Calculated properties

| Formula | Case | Method | Remark | BE(Hf 4f7/2) relative to E_vac of the surface prior to adsorption (single-line experimental calibration) [eV] |
|---|---|---|---|---|
| hydroxylated monoclinic (-111) HfO2 with surface densities of 2.3 × 10¹⁴ cm⁻² terminal OH, 2.3 × 10¹⁴ cm⁻² bridging OH and 2.3 × 10¹⁴ cm⁻² H2O | surface Hf atom (bonded to 6 O, and to N of the adsorbate; 1.9 Å below the adsorbate-free surface's top heavy atom) beside intact adsorbed Hf(NMe2)4, coverage 0.76 per nm² | HSE06 ΔSCF on r2SCAN+rVV10 geometries | its lab check passed, but had no case like this; its calibration, in a metal, may not carry over; at best metastable, as a reacted form is lower; a bond of the surface opens; less sure for a transition metal in a compound | 20.93 |